DFT results

r2SCAN meta-GGA run on am-InGaZnO4, O atom (bonded to 2 In and 1 Ga; 3.82 Å from the defect) at an O vacancy holding two H (charge +2; as one H on metal and a hydroxyl; the missing O was bonded to 3 In; nearest metals In at 2.0 Å, In at 2.1 Å, In at 2.3 Å, Zn at 3.1 Å and In at 3.2 Å) (remark: not checked against measurements; a learned potential made the glass; without the cell's charged background, about 0.2 eV higher per unit of positive charge; with the core hole its sign may differ) finished: initial-state O 1s core-level binding energy shift relative to the O average in the defect-free film = -0.09 eV, initial-state chemical shift of the O 1s XPS binding energy from the same atom's defect-free value = -0.29 eV